Computed values

Q: What does HSE06 give for rhombohedral CdO₃Pb [No. 148]?
A: The cell volume per atom is 13.9 Å3/atom.